Calculated properties

An In atom (bonded to 5 O at 2.07 to 2.29 Å) in amorphous mixed oxide of indium, gallium and zinc in the atomic proportions 1:2:1 (quenched structure 8, no defects) was studied in r²SCAN with semicore states (remark: such values missed their lab check, which had only other elements; a learned potential made the glass), where its C_Q (e²qQ/h) of ¹¹⁵In equals 420 MHz.

Within DD-PBE0 on HSE06 geometries, calcium at the aluminum position next to lanthanum at the aluminum position (Ca(Al)–La(Al)) in α-Al2O3 (R-3c) (charge 0, spin 1/2, about C1 symmetry, nucleus: Ca with 6 O at 2.03 to 2.47 Å, part of the defect, 2.47 Å from the atom with the most spin) (remark: the isotropic part lacks core polarization) is found to have an isotropic hyperfine coupling constant a_iso of ⁴³Ca of 4.65 MHz and an anisotropic ⁴³Ca hyperfine constant b (A∥ = a + 2b) of -0.20 MHz.